At the DFT (PBEsol) level, Ge1 O8 Si2 Sn1 (space group P2/m, monoclinic) (remark: without LO-TO splitting) shows a highest Γ-point phonon frequency of 892 1/cm.
At the DFT (PBEsol) level, As2 Cu1 Hf1 Sr1 (space group I-4m2, tetragonal) (remark: without LO-TO splitting) shows a highest Γ-point phonon frequency of 231 1/cm.